HgZn4S4Se (space group Imm2) was studied in PET-OMat-S (machine-learned potential) (remark: without LO-TO splitting), where its maximum zone-center phonon frequency (no LO-TO splitting) equals 304 1/cm.
Within r2SCAN meta-GGA, gallium substituting for silicon (site 1 of 7) in GeSi5 (space group Pmm2) (on 1 of 40 sublattice sites) is found to have a lattice constant a of 3.868 angstrom, a lattice constant b of 11.65 angstrom, a lattice constant c of 5.484 angstrom, a mean dopant-site bond length (CN = 4) of 2.396 angstrom and a relative variation of the volume per atom of 0.256 %.
Within r2SCAN meta-GGA, a (100)-oriented Na2SrCoO4 surface (space group I-4) (11.4-Å-thick slab) is found to have a computed bandgap of 0.37 eV.
InAlPAs (space group P1) was studied in DD-r²SCANH, where its computed largest gap near E_F equals 2.006 eV and its computed energy of the lowest unoccupied state relative to the highest occupied state equals 2.006 eV.